* *AlHI → *AlH + *I on the Al/Ir-terminated IrAl(110) facet: optB88-vdW//rev-vdW-DF2 (remark: this method puts whole depositions too far uphill; a bond is so stretched that an adsorbate may be little more than its pieces) ΔrE for separately adsorbed species 0.21 eV
* amorphous InGaZnO4 with a low mass density of 5.53 g cm⁻³, In atom (bonded to 5 O; 2.70 Å from the defect) at an O vacancy (charge 0; the missing O was bonded to 3 In and 1 Ga; nearest metals In at 1.5 Å, Ga at 1.8 Å, In at 2.6 Å, In at 2.7 Å and Ga at 3.2 Å): r2SCAN (remark: such values missed their lab check, which had only other elements; a learned potential made the glass; includes a lasting rearrangement of the glass) ¹¹⁵In quadrupolar coupling constant C_Q -256 MHz, electric field gradient asymmetry parameter 0.34
* gas-phase reaction GeMe3(NHEt) → GeHMe3 + HN=CHMe: ωB97M(2)//PBE0-D3(BJ) (remark: not checked against measurements) one-step activation enthalpy at 298 K 307.4 kJ/mol
* corundum (Al2O3), carbon at the aluminum position neighboring silicon at the aluminum position, charge 0, C3 symmetry, local vibrational mode: the only one: r2SCAN (remark: its lab check passed, but had no case like this) vibrational frequency in the harmonic approximation 978 cm^-1, harmonic vibrational wavenumber after ¹²C → ¹³C isotopic substitution of the defect's C 950 cm^-1
* bare Mo(110) slab, MoCl5 adsorbed on a full inhibitor layer of thiophene (bound by thiophene → C4H4S*; 2.6 per nm²), 10 Pa gas pressure, 1.54 nm² cell: transition-state theory on optB88-vdW//r²SCAN+rVV10 (remark: not checked against measurements; with estimated vibrations) base-10 logarithm of the equilibrium fractional coverage of the intact adsorbate at 400 °C, without reactions 0.0
* single C atom adsorbed on clean GaN(10-10): HSE06//r²SCAN+rVV10 (remark: the same calculation in r2SCAN+rVV10 missed its lab check on barriers; the adatom is metastable, as it's lower once it enters or rearranges the surface) lowest-barrier direction's hop activation energy 2.983 eV, activation energy for adatom hopping in the second easiest direction 3.085 eV
* In-Ga-O in the amorphous phase (In:Ga at. ratio 3:1), O atom (bonded to 4 In; 3.40 Å from the defect) at an O vacancy holding one H (charge -1; as H on metal; the missing O was bonded to 3 In and 1 Ga; nearest metals Ga at 1.6 Å, In at 2.3 Å, In at 2.6 Å, In at 3.0 Å and In at 3.6 Å): r2SCAN (remark: not checked against measurements; a learned potential made the glass; it may ionize in a larger cell; metals trap two of the electrons, and in HSE06 such forms are almost never as stable as charge +1; without the cell's charged background, about 0.2 eV higher per unit of positive charge; with the core hole its sign may differ) O 1s binding energy shift without final-state effects, relative to the O average in the defect-free film -0.22 eV, defect-induced initial-state shift in the O 1s binding energy of the same atom -0.02 eV
* In2Bi (space group P63/mmc), r2SCAN structure: r2SCAN (remark: without dispersion, so weakly bound layers or chains may lie too far apart) ⟨vF⟩ 10.9 ×10⁵ m/s
* polar o-ZrO2 co-doped on the cation sublattice with Sc (6.25%) and Nb (6.25%), mechanically free, single SQS configuration Zr28Sc2Nb2O64, uniform polarization flip, spacer layers turn polar and polar layers turn into spacers: r²SCAN+rVV10 (remark: not checked against measurements; another path to the same state is lower) activation barrier for ferroelectric switching 94.1 meV per formula unit
* CH2COH on Ir(111): RPBE//rev-vdW-DF2 (remark: the same calculation in rev-vdW-DF2 missed its lab check) ΔEf (vs. CH4(g), H2O(g), H2(g)) 2.60 eV
* cubic Ag (space group Fm-3m), cleavage fracture on a (111) plane decorated with Cu_Ag substitutional defects, Cu coverage 3.42 atoms nm⁻² or 1 per 4 primitive 1×1 cells, no net cell charge, cleavage through a 2.37 Å interlayer gap: PBEsol on rescaled r²SCAN geometries (remark: not checked against measurements) change in unrelaxed cleavage energy per Cu atom with respect to the pristine crystal 0.21 eV, σ_max of the rigid traction–separation curve (estimated at the r²SCAN peak position) 15.2 GPa, relative change in peak traction compared with the pure crystal, estimated at the r2SCAN peak opening 6.1 %
* fluorinated bixbyite Y2O3(111), F areal density 3.1 × 10¹⁴ cm⁻², reaction YCl* + F* + SiCl4(g) → YCl2* + SiFCl3(g) at a top Y atom (originally bonded to 3 O and 3 F), lateral cell area of 1.94 nm²: rev-vdW-DF2//r²SCAN+rVV10 (remark: not checked against measurements; a state may be metastable) reaction energy of ligand uptake -0.38 eV
* Ag in place of one Rh atom 3.3 Å below the Si-terminated MnP-type RhSi(011) surface, axes b < a < c: RPBE on rescaled rev-vdW-DF2 geometries (remark: the same calculation in rev-vdW-DF2 missed its lab check on pure metals) substitution energy of Ag for Rh relative to bulk Ag and bulk Rh 2.13 eV
* fragmentation Ta(CH3O)2(NH3)(a) → Ta(CH3O)(NH3)(a) + CH3O(a) on (10-11)-oriented ε-TaN with nitrogen termination: RPBE//rev-vdW-DF2 (remark: this method puts whole depositions too far uphill) ΔrE for separately adsorbed species -0.21 eV
* bare Cu(111) slab, reaction Hf(NMe2)4 → C8H23HfN4* + H* (by C-H scission; Hf(NMe2)4 = tetrakis(dimethylamido)hafnium) at a full inhibitor layer of methanesulfonic acid (bound by MeSO3H → CH3SO3* + ½ H2; 5.4 per nm²), less one molecule per cell,, lateral cell area: 1.48 nm²: r²SCAN+rVV10 (remark: not checked against measurements; an unconfirmed saddle; the inhibitors move aside, over an unknown barrier; the reference layer relaxed to a lower form) ΔETS (vs. separated reactants) -0.90 eV, Ea from the adsorbed state 0.38 eV
* TiO2 in the rutile structure, (101) film clamped to the lattice of SnO2, space group Pc, the ideal rutile cell's axes, single domain at 0 K and fixed strain: LDA (remark: the same calculation in r2SCAN+rVV10 missed its lab check; the cell is polar, so this may be a frozen ferroelectric's response; undoped rutile TiO2 comes out much too soft) out-of-plane dielectric constant between fields of ±1 MV/cm 178, through-thickness polarization induced by a 1 MV/cm field (polarity with the weaker response) 15.09 μC/cm2, out-of-plane Wst at 1 MV/cm (stiffer field polarity) 7.23 J/cm³
* bare W(110) slab, reaction Mo(NMe2)4 → C8H23MoN4* + H* (by C-H scission; Mo(NMe2)4 = tetrakis(dimethylamido)molybdenum) at a full inhibitor layer of butanethiol (bound by BuSH → C4H9* + S* + ½ H2; 2.7 per nm²), less one molecule per cell,, 10 Pa gas pressure, 1.48 nm² cell: transition-state theory on r²SCAN+rVV10 (remark: not checked against measurements; an unconfirmed saddle; with estimated vibrations) Arrhenius activation energy for reaction from the adsorbed state (250 °C) 0.58 eV, log₁₀ of the Arrhenius prefactor for the surface reaction starting from the adsorbed state, in s⁻¹, at 250 °C 8.6, log10(k/s⁻¹) from the adsorbed state at 250 °C 3.0, log kb (base 10, backward reaction, s⁻¹) at 250 °C 3.0, log10 of the reaction probability at 250 °C -5.4
* amorphous SiO2 with 4.1 OH per nm², carrying the product of O-H* + Ru(dmpd)2 → O-Ru(dmpd)* + Hdmpd, reaction Ru(dmpd)* + H2 → RuH* + Hdmpd, 10 Pa gas pressure, 1.45 nm² cell: transition-state theory on rev-vdW-DF2//r²SCAN+rVV10 (remark: not checked against measurements; a spin crossing wasn't calculated; one patch of a glass that a learned potential made; the precursor's own reaction is doubtful; the product can fall back, so it assumes a further step that takes 1 s; the slab has a lower form) base-10 logarithm of the per-site net rate in s⁻¹ at 150 °C, assuming no competing reactions -9.1, base-10 logarithm of the per-site net rate in s⁻¹ at 250 °C, assuming no competing reactions -9.4, base-10 logarithm of the per-site net rate in s⁻¹ at 350 °C, assuming no competing reactions -9.6, base-10 logarithm of the per-site net rate in s⁻¹ at 450 °C, assuming no competing reactions -9.6
* the gas-phase dissociative ionization e⁻ + TaFCl2 → TaFCl⁺ + Cl + 2 e⁻: CCSD(T)//ωB97X-D3(BJ) (remark: not checked against measurements; a ground state's spin is unsure) Eth (thermochemical, 0 K) 12.81 eV
* Si dangling bond (backed by two O and one Si) with P in place of the Si near the interface of SiO2 on Si(110), within non-crystalline SiO2, 1.4 Å from interface no. 1: HSE06 (remark: one site in one model; shallow levels aren't counted) stable charge state throughout the Si band gap 0.00 e
* Hf0.5Zr0.5O2:La,Ta (12.5 and 12.5 cat%, respectively) in the monoclinic P21/c phase, zero stress, one Hf12Zr12La4Ta4O64 special quasirandom structure (SQS): r²SCAN+rVV10 (remark: not checked against measurements) BH 137 GPa, GH 84 GPa
* 3-hexyne adsorbed on TiN(111), with a full layer of NH in the places of the next N, coverage 0.68 per nm², intact: r²SCAN+rVV10 (remark: not checked against measurements; an idealized termination) electronic adsorption energy ΔE_ads, exothermic negative -0.58 eV
* reaction Ru(C2H5)Cp(CO)2* → RuCp(CO)2* + C2H5* on Ru(10-15): RPBE//rev-vdW-DF2 (remark: this method puts whole depositions too far uphill) ΔrE for separately adsorbed species -2.00 eV
* hydroxylated m-ZrO2(-111) surface (4.5 bridging OH/nm²), reaction O-H* + Ru(tmm)(CO)3 → O-Ru(CO)3(tmm·H)* (Ru(tmm)(CO)3 = tricarbonyl(trimethylenemethane)ruthenium) at a full inhibitor layer of (dimethylamino)trimethylsilane (bound by SiMe3(NMe2) + H* → SiC3H9* + C2H7N; 3.0 per nm²), lateral cell area: 1.33 nm²: optB88-vdW//r²SCAN+rVV10 (remark: not checked against measurements; from a constrained structure, not a true saddle) ΔETS (vs. separated reactants) 3.67 eV, Ea from the adsorbed state 4.25 eV, transition-state energy difference between the inhibited and uninhibited surfaces (inhibited − uninhibited, each at its best site) 3.54 eV